Computed values

Compound	Space group	System	Method	Remark	Result
monoclinic Ca2V3O8	C2/m, no. 12	-	r²SCAN+DMFT at 600 K with no U on the anions	-	solar absorptance αs of a 200 nm thick film (DMFT) 41.3 %
hexagonal CdTa2N3	P6_3/mcm, no. 193	-	DFT (r2SCAN)	-	enthalpy of formation -0.69 eV atom⁻¹
monoclinic RbSm(CO3)2	C2/c, no. 15	-	r²SCAN+rVV10	-	enthalpy of formation -2.35 eV atom⁻¹
orthorhombic Zr3SiN	Cmcm, no. 63	wavelength: 633, thickness: 10	r²SCAN, for the best-conducting or the mean polarisation	above a zero of ε1 at 1.46 eV that is too damped to count	ħω_p of the lowest plasmon (most conductive polarisation or polarisation average) 17.07 eV
face-centered cubic lanthanum(331) surface	-	-	DFT (r2SCAN)	-	surface formation energy 0.80 J/m^2
trigonal ordered CdTe0.8Se0.2	P3m1, no. 156	-	r²SCAN+rVV10	-	D_calc 5.74 g cm⁻³; energy above the convex hull of competing phases 14 meV/atom; crystal binding energy relative to isolated atoms 2.48 eV atom⁻¹
2H-tantalum diselenide	P6_3/mmc, no. 194	-	optB86b-vdW	-	enthalpy of formation -0.81 eV atom⁻¹
Ce3Pt4	R-3	no spin	DFT (r2SCAN)	-	V/N 21.5 Å3/atom
Ag2GaAlTe4	I-4	-	hybrid DFT (HSE06)	-	V/N 30.8 Å3/atom
ferric vanadate-II	-	-	DFT (r2SCAN)	-	magnetization M 0.00 μB per atom
HgAu2SiTeSe3	Cm	-	r²SCAN+rVV10	-	calculated E_gap 0.14 eV
Na5AsSe4Br2	Amm2	gap: G0W0, wavelength: 589, thickness: 500	DFT (r2SCAN)	-	calculated EP at the smallest direct gap 0.00 eV